First-principles data

crystal  space group  system  method  result
RuB  P-6m2  -0.8% uniaxial strain along [11-20]  r²SCAN  electronic density of states near the Fermi level (within about 0.2 eV) 0.257 states/eV per atom; mean carrier speed at the Fermi energy 7.066 10⁵ m/s; E_strained − E_unstrained 1.009 meV per atom; axial stress under uniaxial loading (tensile positive) -3.981 GPa
Pt₃Mg  I4/mmm  -  TM  electronic density of states near the Fermi level (within about 0.2 eV) 1.111 states/eV per atom; mean carrier speed at the Fermi energy 2.543 10⁵ m/s
Rh₄Fe  R3̄m  -  r²SCAN  electronic density of states near the Fermi level (within about 0.2 eV) 1.227 states/eV per atom; DOS spin polarization near EF -12.46 %; highest spin moment of any atom 3.121 μB
Au4AgBi  C2/m  -  r²SCAN  electronic density of states near the Fermi level (within about 0.2 eV) 0.271 states/eV per atom
L12 VPd₃  -  under uniaxial strain of +4.5% in the [001] direction, other dimensions fixed  BEEF-vdW  electronic density of states near the Fermi level (within about 0.2 eV) 1.347 states/eV per atom; DOS spin polarization near EF 77.82 %; highest spin moment of any atom 1.640 μB; E_strained − E_unstrained 18.82 meV per atom; axial stress under uniaxial loading (tensile positive) 8.443 GPa
Pd₄Ag₅  C2/m  -  LDA (VWN)  electronic density of states near the Fermi level (within about 0.2 eV) 0.368 states/eV per atom
IrNiSi₄  R3̄m  +0.8% [0001] uniaxial strain  WC  electronic density of states near the Fermi level (within about 0.2 eV) 0.218 states/eV per atom
CaScAl₆  P4/mmm  +3% (001) biaxial strain  WC  electronic density of states near the Fermi level (within about 0.2 eV) 0.376 states/eV per atom
TiNbSi₄  F222  -  PBEsol  electronic density of states near the Fermi level (within about 0.2 eV) 0.259 states/eV per atom
HgSe  I4̄3m  -  PBEsol  electronic density of states near the Fermi level (within about 0.2 eV) 0.137 states/eV per atom
Ti₂Ir₆B  Fm3̄m  -  TPSS  electronic density of states near the Fermi level (within about 0.2 eV) 0.362 states/eV per atom
HfTiSi  P4/nmm  -  LDA  electronic density of states near the Fermi level (within about 0.2 eV) 0.823 states/eV per atom
Fe₇Ga  I4/mmm  -  TASK  electronic density of states near the Fermi level (within about 0.2 eV) 0.576 states/eV per atom; DOS spin polarization near EF -50.53 %; highest spin moment of any atom 2.811 μB
A15 Ti₃Ir  Pm3̄n  -  r²SCAN  electronic density of states near the Fermi level (within about 0.2 eV) 1.249 states/eV per atom
Ni₂CuSn₄  R3̄m  -  OFR2  electronic density of states near the Fermi level (within about 0.2 eV) 0.357 states/eV per atom
ZnSbAs  P3m1  -  PBEsol  electronic density of states near the Fermi level (within about 0.2 eV) 0.377 states/eV per atom; mean carrier speed at the Fermi energy 9.413 10⁵ m/s